Simulation summary

- hexagonal SnAl5Ca2Sr3 [No. 187]: revTPSS (remark: doubtful: it includes the strain energy of another functional's geometry) formation energy from the elements -0.35 eV per atom